Simulation summary

Within r²SCAN+D3(BJ), a (110)-oriented V2Mg2O7 surface (space group C2/m) (10.1 Å film) is found to have a CBM depth below vacuum of 4.61 eV.
Within BLYP+D3, a (100)-oriented ordered Hg0.5Zn0.5Se surface (space group Pna21) (10.7 Å film) is found to have a CBM depth below vacuum of 4.26 eV.
Within rVV10, a free-standing 2D crystal of CaGe2P2 (space group R-3m) (2 layers) is found to have a CBM depth below vacuum of 3.85 eV.
The (010) surface of CsK4H5 (space group C2/m) (8.1 Å film) was studied in r²SCAN+SOC, where its CBM depth below vacuum equals 0.47 eV.
A free-standing 2D crystal of ScPoBr (space group Pmmn) (1 layer) was studied in vdW-DF-cx, where its CBM depth below vacuum equals 4.50 eV.
Within HSE06, a (010)-oriented Sc4BBrCl4 surface (space group C2/m) (3.6 Å film) is found to have a CBM depth below vacuum of 2.42 eV.
Within HSEsol, neutral V_H in a sheet of LiH2N (48-atom cell) is found to have a CBM depth below vacuum of 2.76 eV.
The (101) surface of ScAlN2 (space group P4/nmm) (11.5 Å film) was studied in HSE06, where its CBM depth below vacuum equals 2.54 eV.
In the lab, V2O5 (Pmmn) shows an electron affinity of 6.46 eV. Within LDA, a (100)-oriented orthorhombic V2O5 surface (space group Pmmn) (8.8 Å film) is found to have a CBM depth below vacuum of 6.07 eV.
a (001)-oriented SnAgYTe3 surface (space group P21/m) (9.4 Å film) was studied in r2SCAN, where its CBM depth below vacuum equals 3.98 eV.
The (11-20) surface of HfZr2SiC4 (space group P3m1) (3.4 Å film) was studied in HSE06, where its CBM depth below vacuum equals 2.41 eV.
Within r²SCAN+D3(BJ), a (100)-oriented ordered Cd0.2Hg0.8S0.4Se0.6 surface (space group Imm2) (8.5 Å film) is found to have a CBM depth below vacuum of 4.73 eV.